Simulation summary

W<sub>2</sub>CoPd<sub>2</sub>Si<sub>4</sub> [P3m1, No. 156] was studied in PBEsol, where its formation energy equals 0.1 eV/atom.